DFT results

With r²SCAN, we obtain for a (110)-cut slab of PdPtSc2 (≈9 Å thick, Pd → Li substitution at the outermost Pd sites) an average DOS within approximately ±0.2 eV of the Fermi level of 0.846 states/eV per atom. Calculations on Pd2Au2AgCu2 (C2/m) with HSE06 yield an average DOS within approximately ±0.2 eV of the Fermi level of 0.224 states/eV per atom. With r²SCAN, we obtain for rhombohedral Ga2NiBa (R-3m) an average DOS within approximately ±0.2 eV of the Fermi level of 0.725 states/eV per atom and a mean magnitude of the group velocity on the Fermi surface of 4.477 10⁵ m/s. Calculations on a (1 0 0) slab of tetragonal InRh2Hf2 (P4/mbm) (3.8 Å slab) with HSE06 (remark: doubtful) yield an average DOS within approximately ±0.2 eV of the Fermi level of 0.550 states/eV per atom. Calculations on tetragonal Ru4Zr5Hf (P4/mmm) with r2SCAN+SOC yield an average DOS within approximately ±0.2 eV of the Fermi level of 0.484 states/eV per atom. Calculations on a (1 0 1) slab of tetragonal Cu2SiSe4 (I-42m) (18.9 Å slab) with HSE06 yield an average DOS within approximately ±0.2 eV of the Fermi level of 0.573 states/eV per atom. With HSE06, we obtain for tetragonal CoRuSc4 (I422) an average DOS within approximately ±0.2 eV of the Fermi level of 0.651 states/eV per atom. With r²SCAN, we obtain for a (110)-cut slab of Zn2AuTi (≈9 Å thick, Zn → Cd substitution at the outermost Zn sites) an average DOS within approximately ±0.2 eV of the Fermi level of 0.519 states/eV per atom. With vdW-DF3-opt2, we obtain for NbRh5In4 (P4/mmm) an average DOS within approximately ±0.2 eV of the Fermi level of 0.565 states/eV per atom. Calculations on hexagonal PbAgSm (P6_3mc) with TM (remark: doubtful) yield an average DOS within approximately ±0.2 eV of the Fermi level of 2.778 states/eV per atom. Calculations on tetragonal SnFe8 (I4/mmm) with PBEsol yield an average DOS within approximately ±0.2 eV of the Fermi level of 1.181 states/eV per atom, an electron spin polarization in an energy window around E_F of 17.18 % and a highest spin moment of any atom of 1.528 Bohr magnetons. Calculations on a (1 1 0) slab of cubic ZnNaK2F6 (Fm-3m) (8.8 Å slab) with HSE06 yield an average DOS within approximately ±0.2 eV of the Fermi level of 0.560 states/eV per atom.